Simulation summary

With MACE-MPA-0+D3(BJ) (machine-learned potential), we obtain for Pb2HfTiO6 (#225) (remark: without LO-TO splitting) a highest-frequency Γ mode without LO–TO splitting of 810 cm^-1. With SevenNet-0 (machine-learned potential), we obtain for Sb5AlN3As3 (#156) (remark: without LO-TO splitting) a highest-frequency Γ mode without LO–TO splitting of 577 cm^-1. With Stillinger-Weber (force field), we obtain for Hg3Zn5S5Se3 (#156) (remark: without LO-TO splitting) a highest-frequency Γ mode without LO–TO splitting of 449 cm^-1. With HSE06, we obtain for Ca2MgAg4In3 (P-4m2) (remark: without LO-TO splitting) a highest-frequency Γ mode without LO–TO splitting of 217 cm^-1.